Calculated properties

TASK predicts that LaCoH5 (Immm) has a D(E) averaged from about 0.2 eV below to about 0.2 eV above EF of 0.084 states/eV per atom.
PBEsol+SOC predicts that Sn₃Pd₄Hf (R-3m) (at the lattice parameters of HfPd₄Al₃) has a D(E) averaged from about 0.2 eV below to about 0.2 eV above EF of 0.388 states/eV per atom.
OFR2 gives Hf3TiN2 (Amm2) (+0.5% biaxial strain in the (001) plane) a D(E) averaged from about 0.2 eV below to about 0.2 eV above EF of 0.442 states/eV per atom.
HISS gives NiRhVNb₅ (Pmm2) a D(E) averaged from about 0.2 eV below to about 0.2 eV above EF of 0.538 states/eV per atom.
optB88-vdW predicts that Al₃Pd₄La₂Si (P-4m2) (+0.8% (100) biaxial strain) (remark: doubtful) has a D(E) averaged from about 0.2 eV below to about 0.2 eV above EF of 0.634 states/eV per atom.
HSE06 hybrid DFT predicts that Ni₃Mo₇ (C2/m) (at the lattice parameters of Fe₇Ni₃) has a D(E) averaged from about 0.2 eV below to about 0.2 eV above EF of 0.469 states/eV per atom.
optB88-vdW gives Pt₄TaCa₂Si₃ (P-4m2) a D(E) averaged from about 0.2 eV below to about 0.2 eV above EF of 0.690 states/eV per atom.
DFT (PBEsol) gives IrMn3Ag2 (Pm) (-3% biaxial strain in the (001) plane) a D(E) averaged from about 0.2 eV below to about 0.2 eV above EF of 0.659 states/eV per atom, a DOS spin polarization near EF of -4.33 %, a maximum local spin moment of 3.599 μB, a strain energy Es of 12.05 meV/atom and a half-trace of the in-plane stress tensor (compression negative) of -3.848 GPa.